First-principles data

DFT (r2SCAN) run on Ca2FeO3Cl, 2D slab, +1% in-plane biaxial strain finished: magnetization M = 0.7 Bohr magnetons per atom
DFT (r2SCAN) run on lithium vanadium ruthenium oxide Li3VRuO5 (P-1) finished: magnetization M = 0.1 Bohr magnetons per atom
DFT (PBEsol) run on nickel cobalt boride NiCo2B (Pnma) finished: magnetization M = 0.6 Bohr magnetons per atom
DFT (r2SCAN) run on manganese telluride MnTe (P63/mmc), +3% (11-20) biaxial strain, out-of-plane dimension fixed finished: magnetization M = 0.0 Bohr magnetons per atom
WC run on intermetallic MnCoNi6 (P4/mmm) finished: magnetization M = 1.1 Bohr magnetons per atom
LAK run on TmAg2B2C (I4/mmm) finished: magnetization M = 0.2 Bohr magnetons per atom
r²SCAN+rVV10 run on intermetallic CoPtNi2Al4 (I4/mmm), under biaxial strain of -1.5% in the (001) plane finished: magnetization M = 0.2 Bohr magnetons per atom
DFT (PBE) run on PdPtNi2 (P2/m), on the lattice of CoPtNi2 finished: magnetization M = 0.5 Bohr magnetons per atom
PBEsol+U run on hafnium zirconium vanadium oxide Hf2ZrVO8 (Cmmm), under biaxial strain of -3.6% in the (001) plane finished: magnetization M = 0.1 Bohr magnetons per atom
DFT (PBE) run on intermetallic TaCo3 (Pm-3m), using the TaRu3 cell parameters finished: magnetization M = 0.5 Bohr magnetons per atom
DFT (r2SCAN) run on Rb2KFeF6 (Fm-3m), on the lattice of Rb2KScF6 finished: magnetization M = 0.5 Bohr magnetons per atom
WC run on Pb2FeTeO6 (Fm-3m) finished: magnetization M = 0.4 Bohr magnetons per atom
DFT (r2SCAN) run on intermetallic PtNiCo2 (P4mm) finished: magnetization M = 1.2 Bohr magnetons per atom
DFT (r2SCAN) run on Ni2GeO4 (Fd-3m), +1.6% biaxial strain in the (001) plane finished: magnetization M = 0.6 Bohr magnetons per atom
r²SCANh run on tolbachite (CuCl2) (C2/m), +4.5% shear strain between [100] and [010] finished: magnetization M = 0.0 Bohr magnetons per atom
revTPSS run on BaFe2HfO6 (R32) finished: magnetization M = 0.6 Bohr magnetons per atom